formula & symmetry & system & method & calculated smallest direct gap [eV] & expt. \\
\hline
HfO2 (hafnium dioxide) & P42/nmc, tetragonal & at p = 5 GPa & WC & 4.713 & HfO2 (phase not stated) at ambient pressure: smallest direct gap 5.9 eV \\